With PBEsol, we obtain for Cu3Ni2 (space group Immm) (biaxially strained by +2% in the (100) plane, cell otherwise fixed) (remark: doubtful) a spin polarisation near the Fermi level of -28.23 %.
Calculations on MnAcTeO6 (space group P-31c) with r2SCAN yield a spin polarisation near the Fermi level of 100 %, a largest spin moment on one atom of 3.759 μB and an energy relative to the P312 order of -0.486 meV/atom.
With SOGGA, we obtain for InFe7N2 (space group P4/mmm) a spin polarisation near the Fermi level of -45.38 % and a largest spin moment on one atom of 2.840 μB.
With WC, we obtain for AlCo2Mn (space group Pm-3m) a spin polarisation near the Fermi level of 60.35 % and a largest spin moment on one atom of 2.693 μB.
Calculations on Co6N (space group P-31m) with PBEsol yield a spin polarisation near the Fermi level of -49.40 % and a largest spin moment on one atom of 1.339 μB.
With r2SCAN, we obtain for Au6Pd2Ru (space group Immm) a spin polarisation near the Fermi level of -51.43 %.
With OFR2, we obtain for infinite-layer CoCaO2 (space group P4/mmm) (pressure: 4 GPa) a spin polarisation near the Fermi level of -69.62 % and a largest spin moment on one atom of 1.384 μB.
Calculations on ReRbF6 (space group R-3m) with optB86b-vdW yield a spin polarisation near the Fermi level of 100 % and a largest spin moment on one atom of 1.597 μB.
With PBEsol, we obtain for CdCoF5 (space group Immm) (remark: doubtful: two programs disagree under PBEsol) a spin polarisation near the Fermi level of -85.40 %.
Calculations on InZnCe (space group P63/mmc) (+2.25% biaxial strain parallel to (11-20)) with PBEsol yield a spin polarisation near the Fermi level of 59.40 %, a largest spin moment on one atom of 0.730 μB, an energy relative to the unstrained cell of 7.841 meV/atom and a mean in-plane stress, positive in tension of 2.307 GPa.
With BLYP, we obtain for NaMoF6 (space group Fm-3m) a spin polarisation near the Fermi level of 100 % and a largest spin moment on one atom of 0.774 μB.
With LDA, we obtain for Sn2Mn2U (space group I4/mmm) (remark: not the ground state) a spin polarisation near the Fermi level of 63.69 % and a largest spin moment on one atom of 2.206 μB.
Calculations on CeCu2Sn2 (space group I4/mmm) with PBEsol yield a spin polarisation near the Fermi level of 83.87 % and a largest spin moment on one atom of 0.751 μB.
Calculations on Bi2NiMn6 (space group P-62m) with HSE06 (remark: doubtful) yield a spin polarisation near the Fermi level of 20.38 %.
With r2SCAN, we obtain for SrCrF6 (space group Fm-3m) a spin polarisation near the Fermi level of 100 % and a largest spin moment on one atom of 1.779 μB.
Calculations on FeIr2Al3 (space group P4/mmm) with r2SCAN yield a spin polarisation near the Fermi level of -23.69 % and a largest spin moment on one atom of 0.139 μB.
Calculations on MnP2Se2 (space group P-3m1) with LDA (remark: doubtful) yield a spin polarisation near the Fermi level of -16.64 %.
Calculations on Pt3WTi2 (space group P3m1) (pressure: 9 GPa) with r2SCAN yield a spin polarisation near the Fermi level of 15.68 % and a largest spin moment on one atom of 0.644 μB.
Calculations on AgErTe2 (space group P-421m) (pressure: 1 GPa) with PBEsol yield a spin polarisation near the Fermi level of -79.33 % and a largest spin moment on one atom of 2.585 μB.
With r2SCAN, we obtain for CrFrF6 (space group R-3m) (FM) a spin polarisation near the Fermi level of 100 % and a largest spin moment on one atom of 1.146 μB.
Calculations on Cu4Ni5Co (space group P4/mmm) with r2SCAN (remark: doubtful) yield a spin polarisation near the Fermi level of -51.72 %.
With OFR2, we obtain for Ru5Co3Ni2 (space group Amm2) (Amm2-ordered, unlike-pair fraction 40%) a spin polarisation near the Fermi level of -24.86 % and a largest spin moment on one atom of 1.376 μB.
With LDA, we obtain for SnNd2LaO (space group P4/mmm) (+2% biaxial strain parallel to (001)) a spin polarisation near the Fermi level of 89.92 % and a largest spin moment on one atom of 3.413 μB.
With PBEsol, we obtain for Ni2RhFe5 (space group I4/mmm) (remark: doubtful) a spin polarisation near the Fermi level of -18.51 %.